r²SCAN+rVV10 run on perovskite KTaO3 with 2 Na for K in 8 formula units, one quasi-random cell, stress-free, space group P4/mmm (remark: not checked against measurements; its symmetry isn't settled) finished: mean bond length of Na = 2.786 Å, shortest bond of Na = 2.779 Å, effective coordination number of Na = 12.0, largest displacement of Na from its ideal site = 0.00 Å, mean bond length of K = 2.815 Å, shortest bond of K = 2.801 Å